Simulation summary

crystal & space group & system & functional & remark & ¹⁷⁷Hf isotropic hyperfine parameter a_iso [MHz] & dipolar ¹⁷⁷Hf hyperfine coupling constant T (A∥ = a_iso + 2T) [MHz] \\
\hline
monoclinic HfO2 & P21/c & Sr on Hf's site, charge -1, spin 1/2, about C1 symmetry, nucleus: Hf with 7 O at 2.04 to 2.21 Å, 3.09 Å from the atom with the most spin & PBEsol on HSE06 geometries & this charge is never the stable one; the isotropic part lacks core polarization & -6.64 & -0.24 \\